{"compound": "VHfCN", "space_group": "I41md", "method": "DFT-HSE06", "theoretical band-gap energy [eV]": 0.00}
{"compound": "hexagonal InZn2N", "space_group": "P6_3/mmc", "system": "constrained to the Mg2InN lattice", "method": "DFT-HSE06", "average DOS within approximately ±0.2 eV of the Fermi level [states/eV per atom]": 0.249}
{"compound": "orthorhombic Hf2ScN2", "space_group": "Immm", "method": "DFT-r2SCAN", "volume [Å3/atom]": 14.0}
{"compound": "rhombohedral Pb3Te4", "space_group": "R-3m", "method": "DFT (LDA)", "average DOS within approximately ±0.2 eV of the Fermi level [states/eV per atom]": 0.669}
{"compound": "LaSc2Ga2", "space_group": "I4/mmm", "method": "DFT-PBEsol", "volume [Å3/atom]": 23.3}
{"compound": "Heusler AlNi2Mn", "method": "DFT-r2SCAN", "net magnetic moment μ [Bohr magnetons per atom]": 1.21}
{"compound": "InGaS2", "space_group": "R3m", "system": "-1% biaxial strain in the (0001) plane", "method": "HLE17", "theoretical band-gap energy [eV]": 1.76}
{"compound": "monoclinic In2ScYN4", "space_group": "C2/m", "system": "(001) in-plane biaxial strain of -1.2%", "method": "MACE-MPA-0 (machine-learned potential)", "strain energy [meV atom⁻¹]": 2.850, "average in-plane stress (tensile positive) [GPa]": -2.987}
{"compound": "rhombohedral B4PAs2Sb", "space_group": "R3m", "system": "(11-20) in-plane biaxial strain of -0.5%", "method": "DFT-HSE06", "lattice strain Δd/d0 of the (11-20) planes [%]": 0.150}
{"compound": "monoclinic SnPb2MgS4", "space_group": "C2/m", "system": "pressurized to 3 GPa", "method": "DFT-r2SCAN", "volume [Å3/atom]": 22.9}
{"compound": "orthorhombic FeMn2Ge3", "space_group": "Cmmm", "method": "N12", "average DOS within approximately ±0.4 eV of the Fermi level [states/eV per atom]": 0.587, "degree of spin polarisation around EF [%]": -19.63, "highest spin moment of any atom [μB]": 1.937}
{"compound": "orthorhombic Al2ScN3", "space_group": "Imm2", "method": "SCAN+rVV10", "heat of formation [eV per atom]": -1.71}